Calculated properties

Q: What does GLLB-SC give for BaTiO3 in Amm2 (remark: doubtful)?
A: The directionally averaged hole effective mass (harmonic mean) is 1.647 m₀.

Task: estimate the RPBE result for a sheet of ordered W0.5Mo0.5Te2 (ε_biax = +0.8% in plane).
Answer: directionally averaged hole effective mass (harmonic mean) 0.492 m₀

Q: What does WC give for a sheet of GaTe?
A: The directionally averaged hole effective mass (harmonic mean) is 1.728 m₀.

Task: estimate the DFT-r2SCAN result for Mg2ZnO3 in P3m1.
Answer: directionally averaged hole effective mass (harmonic mean) 1.097 m₀